{"formula": "α-Al2O3", "sg": "R-3c", "case": "Cl on O's site next to Ga on Al's site, charge +1", "xc": "r2SCAN", "Bader charge of one Al atom 3.5 Å from the defect center [e]": 2.52, "Bader charge of one O atom 3.6 Å from the defect center [e]": -1.68, "Bader charge of one O atom 3.8 Å from the defect center [e]": -1.67, "Bader charge of one O atom 3.9 Å from the defect center [e]": -1.68, "Bader charge of one O atom 4.7 Å from the defect center [e]": -1.68}
{"formula": "AlN (aluminum nitride)", "case": "B_Al–Ga_Al complex, in the q = 0 charge state", "xc": "r2SCAN", "Bader charge of one Al atom 3.7 Å from the defect center [e]": 2.41, "Bader charge of one Al atom 3.9 Å from the defect center [e]": 2.42, "average partial charge from Bader analysis of 2 aluminum atoms 4.3 Å away from the defect center [e]": 2.41, "Bader charge of one Al atom 5.6 Å from the defect center [e]": 2.41}
{"formula": "hydroxylated rutile SnO2(110) (OH_t 4.7 nm⁻², OH_br 4.7 nm⁻²)", "case": "Al atom (in C2H6Al; bonded to 2 C, and to 2 O of the surface) of the adsorbed product of the step O-H* + AlMe3 → O-AlMe2* + CH4, at a coverage of 0.78/nm²", "xc": "r2SCAN on r2SCAN+rVV10 geometries", "remark": "the product may have lower forms", "Bader charge on Al in the ground state [e]": 2.36, "net Bader charge of the core-ionized aluminum atom, core-hole charge included [e]": 2.55, "adsorbate's uptake of Bader electrons in response to core ionisation (overstates the charge transfer)": 0.27}
{"formula": "hydroxyl-terminated hexagonal La2O3(0001) with a surface OH density of 10.0 nm⁻²", "case": "Al atom (in C2H6AlO; bonded to O and C, and to 2 O of the surface) of the adsorbed product of the step O-AlEt2* + H2O → O-AlEt(OH)* + C2H6 (earlier: AlEt3 monomer binds at O-H and loses Et as C2H6), at a coverage of 0.83/nm²", "xc": "r2SCAN on r2SCAN+rVV10 geometries", "remark": "one of several forms of this termination; the surface is metastable, as it has a lower form; the product may have lower forms; a little less sure, as it converged slowly", "net Bader charge of the core-ionized aluminum atom, core-hole charge included [e]": 2.73, "adsorbate's uptake of Bader electrons in response to core ionisation (overstates the charge transfer)": 0.31}